With r2SCAN, we obtain for a Si_{Al}-Y_{Al} pair in sapphire (Al2O3) (lowest-energy configuration for each charge state) (remark: not checked against measurements) a defect relaxation volume in charge state +1 at EF = E_VBM of 9.9 Å³, a V_rel (q = +1, EF = CBM) of 17.9 Å³, a biaxial strain coefficient of the formation energy ((001) plane, tensile strain positive) in charge state +1, Fermi energy at the valence-band maximum of -274 meV/% and a strain sensitivity of the charged-state formation energy at the VBM, q = +1, uniaxial tensile stress along [100], signed per unit tensile strain of -97 meV/%.
With r2SCAN, we obtain for a Ga_{Zr}-Ga_{Zr} pair in m-ZrO2 (lowest-energy configuration for each charge state) (remark: not checked against measurements) a defect relaxation volume in charge state -2 at EF = E_VBM of 0.4 Å³, a V_rel (q = -2, EF = CBM) of 0.2 Å³, a biaxial strain coefficient of the formation energy ((001) plane, tensile strain positive) in charge state -2, Fermi energy at the valence-band maximum of 150 meV/% and a strain sensitivity of the charged-state formation energy at the VBM, q = -2, uniaxial tensile stress along [100], signed per unit tensile strain of -59 meV/%.
Calculations on a Hf_{Y}-V_{Y} pair in bixbyite Y2O3 (lowest-energy configuration for each charge state) with DD-r2SCAN (remark: not checked against measurements) yield a defect relaxation volume in charge state -2 at EF = E_VBM of 2.4 Å³, a V_rel (q = -2, EF = CBM) of -6.9 Å³, a min. slope of formation energy vs. (001) biaxial tensile strain across orientational variants of the defect, q = -2, EF = VBM of -56 meV/%, a maximum dE_f/dε over defect orientations for biaxial tensile strain in the (001) plane, q = -2, EF at the VBM of 4 meV/%, a strain derivative of the defect formation energy for uniaxial stress along [110] (tensile strain positive), charge state -2, EF at the VBM, minimum over defect orientations of -67 meV/% and a strain coefficient of the formation energy (tension positive) for uniaxial loading along [110] with free lateral relaxation, most positive over orientations, charge -2, Fermi level at EV of 52 meV/%.
Calculations on a F_{O}-F_{O} pair in cubic Sc2O3 (lowest-energy configuration for each charge state) with HSE06 (remark: not checked against measurements) yield an Ω_rel at q = 0 of 5.3 Å³, a minimum dE_f/dε over defect orientations for biaxial tensile strain in the (001) plane, charge state 0 of -90 meV/%, a largest (most positive or least negative) strain derivative of the formation energy among defect orientations, (001) biaxial tension, q = 0 of -27 meV/%, a rate of change of the formation energy with uniaxial-stress tensile strain along [110], q = 0, lowest value over orientations of -58 meV/% and a strain derivative of the defect formation energy for uniaxial stress along [110] (tensile strain positive), charge state 0, maximum over defect orientations of -8 meV/%.
Calculations on an As_{N}-Mg_{Ga} pair in wurtzite GaN in P63mc (lowest-energy configuration for each charge state) with r2SCAN (remark: not checked against measurements) yield an Ω_rel at q = 0 of 18.5 Å³, a biaxial strain coefficient of the formation energy, (001) plane, tensile strain positive, charge state q = 0 of -473 meV/% and a strain coefficient of the formation energy for uniaxial stress along [100], tension positive, charge state q = 0 of -160 meV/%.
Calculations on a Be_{In}-V_{In} pair in zinc-blende InP (in the most stable geometry along its diffusion pathway) with PBEsol (remark: the pair may not be bound; the same calculation in r2SCAN missed its lab check) yield a defect relaxation volume in charge state -4 at EF = E_VBM of -47.2 Å³ and a V_rel (q = -4, EF = CBM) of -98.6 Å³.
With r2SCAN, we obtain for a Ca_{Hf}-Li_{i} pair in baddeleyite-type HfO2 (lowest-energy configuration for each charge state) (remark: not checked against measurements) a defect relaxation volume in charge state -1 at EF = E_VBM of 10.1 Å³, a V_rel (q = -1, EF = CBM) of 9.3 Å³, a biaxial strain coefficient of the formation energy ((001) plane, tensile strain positive) in charge state -1, Fermi energy at the valence-band maximum of -174 meV/% and a strain sensitivity of the charged-state formation energy at the VBM, q = -1, uniaxial tensile stress along [100], signed per unit tensile strain of -122 meV/%.
Calculations on a F_{O}-N_{O} pair in ZrSiO4 in I41/amd (lowest-energy configuration for each charge state) with HSE06 (remark: not checked against measurements) yield an Ω_rel at q = 0 of 3.3 Å³, a biaxial strain coefficient of the formation energy, (001) plane, tensile strain positive, charge state q = 0 of -51 meV/%, a rate of change of the formation energy with uniaxial-stress tensile strain along [100], q = 0, lowest value over orientations of -49 meV/% and a strain derivative of the defect formation energy for uniaxial stress along [100] (tensile strain positive), charge state 0, maximum over defect orientations of 0 meV/%.
With HSE06, we obtain for an As_{Ga}-Zn_{Ga} pair in zinc-blende GaAs in F-43m (lowest-energy configuration for each charge state) a defect relaxation volume in charge state -1 at EF = E_VBM of 10.1 Å³, a V_rel (q = -1, EF = CBM) of -8.7 Å³, a min. slope of formation energy vs. (001) biaxial tensile strain across orientational variants of the defect, q = -1, EF = VBM of -53 meV/%, a maximum dE_f/dε over defect orientations for biaxial tensile strain in the (001) plane, q = -1, EF at the VBM of -50 meV/%, a strain derivative of the defect formation energy for uniaxial stress along [110] (tensile strain positive), charge state -1, EF at the VBM, minimum over defect orientations of -42 meV/% and a strain coefficient of the formation energy (tension positive) for uniaxial loading along [110] with free lateral relaxation, most positive over orientations, charge -1, Fermi level at EV of -7 meV/%.
Calculations on a La_{Zr}-N_{O} pair in HfZrO4 in Pc (chemically ordered alloy, most stable configuration at every charge state) with r2SCAN (remark: not checked against measurements) yield a defect relaxation volume in charge state +2 at EF = E_VBM of 18.2 Å³, a V_rel (q = +2, EF = CBM) of 22.3 Å³, a biaxial strain coefficient of the formation energy ((001) plane, tensile strain positive) in charge state +2, Fermi energy at the valence-band maximum of -382 meV/% and a strain sensitivity of the charged-state formation energy at the VBM, q = +2, uniaxial tensile stress along [100], signed per unit tensile strain of -74 meV/%.
With HSE06, we obtain for B on Si's site next to N on O's site in Si2N2O in Cmc21 (in its lowest form at each charge) (remark: not checked against measurements) a defect relaxation volume in charge state +1 at EF = E_VBM of -2.1 Å³ and a V_rel (q = +1, EF = CBM) of 7.2 Å³.
With HSE06, we obtain for an Au_{Si}-F_{i} pair in diamond cubic Si (lowest-energy configuration for each charge state) a defect relaxation volume in charge state +1 at EF = E_VBM of 15.3 Å³, a V_rel (q = +1, EF = CBM) of 12.4 Å³, a min. slope of formation energy vs. (001) biaxial tensile strain across orientational variants of the defect, q = +1, EF = VBM of -133 meV/%, a maximum dE_f/dε over defect orientations for biaxial tensile strain in the (001) plane, q = +1, EF at the VBM of -110 meV/%, a strain derivative of the defect formation energy for uniaxial stress along [110] (tensile strain positive), charge state +1, EF at the VBM, minimum over defect orientations of -116 meV/% and a strain coefficient of the formation energy (tension positive) for uniaxial loading along [110] with free lateral relaxation, most positive over orientations, charge +1, Fermi level at EV of 14 meV/%.
With r2SCAN, we obtain for O on F's site next to O on F's site in CaF2 in Fm-3m (in its lowest form at each charge) (remark: not checked against measurements) an Ω_rel at q = 0 of 2.7 Å³, a minimum dE_f/dε over defect orientations for biaxial tensile strain in the (001) plane, charge state 0 of -133 meV/%, a largest (most positive or least negative) strain derivative of the formation energy among defect orientations, (001) biaxial tension, q = 0 of 34 meV/%, a rate of change of the formation energy with uniaxial-stress tensile strain along [110], q = 0, lowest value over orientations of -73 meV/% and a strain derivative of the defect formation energy for uniaxial stress along [110] (tensile strain positive), charge state 0, maximum over defect orientations of 9 meV/%.
Calculations on a Si_{Al}-V_{O} pair in rhombohedral LaAlO3 in R-3c (lowest-energy configuration for each charge state) with r2SCAN (remark: rough, as the host's stress is far from linear; not checked against measurements) yield a defect relaxation volume in charge state +1 at EF = E_VBM of -4.8 Å³, a V_rel (q = +1, EF = CBM) of -5.7 Å³, a biaxial strain coefficient of the formation energy ((001) plane, tensile strain positive) in charge state +1, Fermi energy at the valence-band maximum of 111 meV/%, a strain derivative of the defect formation energy for uniaxial stress along [100] (tensile strain positive), charge state +1, EF at the VBM, minimum over defect orientations of -10 meV/% and a strain coefficient of the formation energy (tension positive) for uniaxial loading along [100] with free lateral relaxation, most positive over orientations, charge +1, Fermi level at EV of 44 meV/%.
With HSE06, we obtain for Ge on Si's site next to a vacancy of C in 4H-SiC in P63mc (in its lowest form at each charge) (remark: not checked against measurements) a defect relaxation volume in charge state +1 at EF = E_VBM of 1.0 Å³, a V_rel (q = +1, EF = CBM) of 1.4 Å³, a biaxial strain coefficient of the formation energy ((001) plane, tensile strain positive) in charge state +1, Fermi energy at the valence-band maximum of -38 meV/%, a strain derivative of the defect formation energy for uniaxial stress along [100] (tensile strain positive), charge state +1, EF at the VBM, minimum over defect orientations of -34 meV/% and a strain coefficient of the formation energy (tension positive) for uniaxial loading along [100] with free lateral relaxation, most positive over orientations, charge +1, Fermi level at EV of 22 meV/%.
Calculations on a Sn_{Si}-Cu_{i} pair in α-quartz SiO2 (lowest-energy configuration for each charge state) with r2SCAN (remark: not checked against measurements) yield a defect relaxation volume in charge state +2 at EF = E_VBM of 13.2 Å³ and a V_rel (q = +2, EF = CBM) of 43.0 Å³.
Calculations on a La_{Hf}-V_{O} pair in hafnon (HfSiO4) (lowest-energy configuration for each charge state) with r2SCAN (remark: not checked against measurements) yield a defect relaxation volume in charge state -1 at EF = E_VBM of 12.5 Å³, a V_rel (q = -1, EF = CBM) of 8.6 Å³, a biaxial strain coefficient of the formation energy ((001) plane, tensile strain positive) in charge state -1, Fermi energy at the valence-band maximum of -233 meV/%, a strain derivative of the defect formation energy for uniaxial stress along [100] (tensile strain positive), charge state -1, EF at the VBM, minimum over defect orientations of -142 meV/% and a strain coefficient of the formation energy (tension positive) for uniaxial loading along [100] with free lateral relaxation, most positive over orientations, charge -1, Fermi level at EV of -79 meV/%.
With DD-r2SCAN, we obtain for an Al_{Sn}-Ga_{Sn} pair in rutile SnO2 (lowest-energy configuration for each charge state) (remark: not checked against measurements) a defect relaxation volume in charge state -1 at EF = E_VBM of -10.5 Å³ and a V_rel (q = -1, EF = CBM) of -19.1 Å³.
Calculations on a S_{O}-Zn_{Ga} pair in beta-Ga2O3 in C2/m (lowest-energy configuration for each charge state) with HSE06 (remark: not checked against measurements) yield a defect relaxation volume in charge state -1 at EF = E_VBM of 13.2 Å³, a V_rel (q = -1, EF = CBM) of 5.8 Å³, a biaxial strain coefficient of the formation energy ((001) plane, tensile strain positive) in charge state -1, Fermi energy at the valence-band maximum of -166 meV/% and a strain sensitivity of the charged-state formation energy at the VBM, q = -1, uniaxial tensile stress along [100], signed per unit tensile strain of -15 meV/%.